Calculated properties

We ran RPBE ΔSCF on r2SCAN+rVV10 geometries on a surface Rh atom (bonded to 9 Rh, and to Cl of the adsorbate; 0.1 Å above the adsorbate-free surface's top heavy atom; one of 4 alike) beside intact adsorbed TaCl5 on clean Rh(111) (surface coverage 1.01 nm⁻²) (remark: its lab check passed, but had no case like this) and found that its Fermi-referenced Rh 3d5/2 XPS binding energy calibrated to a single measured peak is 306.82 eV and its XPS chemical shift of Rh 3d5/2 from the substrate component is -0.40 eV.